{"formula": "zircon-type ZrSiO4", "case": "Cu diffusing interstitially, 2+ charge state, unpaired electrons: 1", "xc": "RPA+ on HSE06's orbitals", "remark": "this method missed its lab check", "migration barrier along [0 0 1] [eV]": 0.31}
{"formula": "tetragonal SrTiO3", "case": "N–vacancy pair moving on the O sublattice, 1+ charge state", "xc": "r2SCAN meta-GGA", "remark": "The test that the top is a first-order saddle didn't settle", "3D migration barrier [eV]": 1.48, "highest transition-state energy among solute hops [eV]": 1.48}
{"formula": "bixbyite In2O3", "case": "As diffusing interstitially, 3+ charge state", "xc": "HSE06 hybrid DFT", "remark": "this method missed its lab check", "3D migration barrier [eV]": 1.66}
{"formula": "zincblende ZnTe", "case": "B diffusing interstitially, 1- charge state", "xc": "RPA+ on r2SCAN's orbitals", "remark": "this method missed its lab check", "3D migration barrier [eV]": 0.76}
{"formula": "rhombohedral LiTaO3", "case": "B diffusing interstitially, 3+ charge state", "xc": "RPA+ on r2SCAN's orbitals", "remark": "this method missed its lab check", "migration barrier along [1 2 -1] [eV]": 1.19}
{"formula": "Cu2MgSiS4", "sg": "Pmn21", "case": "Cu migration by the vacancy mechanism, charge: 1, path: the easiest", "xc": "HSE06 on a learned potential's paths", "diffusion energy barrier [eV]": 0.82}
{"formula": "LiI", "case": "Li migration by the vacancy mechanism, rock-salt, charge -1", "xc": "RPA+ on HSE06's orbitals", "single-hop diffusion barrier at the shortest hop distance of 4.26 Å [eV]": 0.27}
{"formula": "TiO2", "sg": "I41/amd", "case": "Au migration by the interstitial mechanism, anatase, charge +3", "xc": "r2SCAN meta-GGA", "3D migration barrier [eV]": 1.78}